First-principles data

DD-r2SCAN predicts that Lu on the Hf site in o-hafnium dioxide in Pca2_1 (most favourable atomic arrangement for each defect charge) (remark: not checked against measurements) has a min eig(P_ij), elastic dipole tensor, q = -1, E_F − E_VBM = 0 (positive for expansion) of 5.3 eV, a middle principal elastic dipole moment at charge -1, Fermi level at VBM (sign convention: positive expands the crystal) of 8.1 eV and a largest elastic dipole eigenvalue at charge -1, Fermi energy at the valence-band maximum (positive if the lattice expands) of 10.8 eV.
r2SCAN predicts that an interstitial As atom in 4H-silicon carbide in P6_3mc (in the lowest-lying minimum on its diffusion path) (remark: not checked against measurements) has a min eig(P_ij), elastic dipole tensor, q = +3, E_F − E_VBM = 0 (positive for expansion) of 29.2 eV, a middle principal elastic dipole moment at charge +3, Fermi level at VBM (sign convention: positive expands the crystal) of 36.5 eV and a largest elastic dipole eigenvalue at charge +3, Fermi energy at the valence-band maximum (positive if the lattice expands) of 48.6 eV.
PBEsol gives interstitial Au in wurtzite AlN in P63mc (in the lowest form on its migration path) (remark: not checked against measurements) a min eig(P_ij), elastic dipole tensor, q = +1, E_F − E_VBM = 0 (positive for expansion) of 15.5 eV, a middle principal elastic dipole moment at charge +1, Fermi level at VBM (sign convention: positive expands the crystal) of 18.9 eV and a largest elastic dipole eigenvalue at charge +1, Fermi energy at the valence-band maximum (positive if the lattice expands) of 37.5 eV.
r2SCAN gives Pt on Si's site next to a vacancy of Si in diamond cubic Si in Fd-3m (in its lowest form at each charge) a min eig(P_ij), elastic dipole tensor, q = -2, E_F − E_VBM = 0 (positive for expansion) of -38.5 eV, a middle principal elastic dipole moment at charge -2, Fermi level at VBM (sign convention: positive expands the crystal) of -17.2 eV and a largest elastic dipole eigenvalue at charge -2, Fermi energy at the valence-band maximum (positive if the lattice expands) of -17.2 eV.